the aqueous cleavage of the Si-O bond of Si(CH3)(OH)2-OSi(OH)3 (a cluster model of a low-k organosilicate) by acid hydrolysis with H3O⁺, 3 further explicit waters, etchant at 1 mol/L, an alternative to the lowest path found, direct path with no adduct / r2SCAN-D4/SMD//B3LYP-D4 (remark: this method missed its lab check; probably too high, as the hydronium must stay beside the bond) / Gibbs energy of activation at 25 °C taken as the largest increase from the reactants or any preceding minimum 92.4 kJ/mol
an extra Sn atom in amorphous Ta2N, relaxed from the largest voids, mean over sites / RPBE on r2SCAN geometries (remark: the same calculation in r2SCAN missed its lab check; a learned potential made the glass; the glass settled further at some sites; single hops understate the barrier to diffusion) / min E_m (single hop) 1.97 eV / solution energy at the transition state of the lowest-barrier hop (bulk Sn reference) 3.13 eV
O atom loss from gaseous CrO2H2 to form Cr(O)H2 / r2SCAN-D4//ωB97X-D3(BJ) (remark: not checked against measurements; the double hybrid and the other functionals disagree) / 0 K bond dissociation energy 5.46 eV
tetragonal Ti2N [P4_2/mnm], C_i diffusion, parallel to [001], the direction of highest diffusivity, at equilibrium C replaces one N and pushes it off its site / PBEsol + harmonic transition-state theory on rescaled r2SCAN geometries and vibrations (remark: not checked against measurements; the lowest interstitial has a host atom off its site, which may take a high barrier to reach; in the undisturbed crystal it would dissolve less, bind to vacancies much more strongly and perhaps move faster; reaching this path from the most stable site may cost more) / common logarithm of the diffusion constant in m² s⁻¹ at 100 °C -18.6 / common logarithm of the diffusion constant in m² s⁻¹ at 400 °C -13.6 / common logarithm of the diffusion constant in m² s⁻¹ at 800 °C -11.3 / diffusion activation energy Q (from the slope of the Arrhenius plot at 400 °C) 0.84 eV / log₁₀ of the diffusivity prefactor in m²/s at 400 °C -7.3